First-principles data

tetragonal Co3 Ni1 Ta4 Ti8 (I4/mmm)
functional: EAM (force field)
cell volume per atom: 16 Å3/atom

tetragonal Ge4 Pt3 Ru1 Sr2 (P-4m2), neutral Sr_{Pt} center (5-fold site), 30-atom cell, from the pure elements
functional: DFT (PBEsol)
defect formation enthalpy ΔH_f: 3.5 eV

Cs2Sb2Al2O7 (P-3m1)
functional: hybrid DFT (HSE06)
calculated largest gap near E_F: 4.721 eV
calculated energy separation between the highest filled and lowest empty states: 4.721 eV

trigonal Al2 C2 Hf3 Nb1 (P3m1)
functional: MACE-MPA-0 (machine-learned potential)
lowest optical phonon frequency at Γ (imaginary shown as negative): 54.48 1/cm

Ga7N4P3 (R3m)
functional: PET-OMAD-S (machine-learned potential)
C44: 51.40 GPa
Poisson's ratio (Hill): 0.288
hardness (Vickers, empirical estimate): 8.616 GPa

monoclinic Ca4 O5 Sr1 (C2/m), P_{O} center (next to 4 Ca and 2 Sr), 1 in 15
functional: DFT (PBEsol)
substitutional energy: 7.1 eV

trigonal C4 P2 Sn2 Ti7 W1 (P3m1), middle pair
functional: HISS
electronic density of states near the Fermi level (within about 0.4 eV): 0.307 states/eV per atom

monoclinic silver metaborate (AgBO₂) (C2/c)
functional: hybrid DFT (HSE06)
lattice constant a: 6.193 Å
lattice parameter b: 8.546 Å
unit-cell parameter c: 4.043 Å
crystallographic density D_x: 4.980 g/cm^3
avg. NN distance r_NN: 1.650 Å
angle between the a and c axes of the conventional cell: 110.1 °

Ba2Ag3Al4Sn (P-4m2), neutral Ba vacancy, 30-atom cell
functional: OFR2
electronic density of states near the Fermi level (within about 0.4 eV): 0.542 states/eV per atom

MgScPt (Pnma), neutral Pt vacancy, 24-atom cell
functional: DFT (PBEsol)
electronic density of states near the Fermi level (within about 0.4 eV): 0.714 states/eV per atom

trigonal F6 K1 Li1 Rh1 (P312), neutral V_{F} center, 27-atom cell
functional: B1WC
calculated largest gap near E_F: 1.882 eV
calculated energy separation between the highest filled and lowest empty states: 0.674 eV
M_tot per cell: 2 μ_B
maximum local spin moment: 0.752 μ_B

RbKPb2I6 (R3), neutral K interstitial, 30-atom cell, from the pure elements
functional: rMS-RPBEl
remark: doubtful: it includes the strain energy of another functional's geometry
defect formation enthalpy ΔH_f: -0.4 eV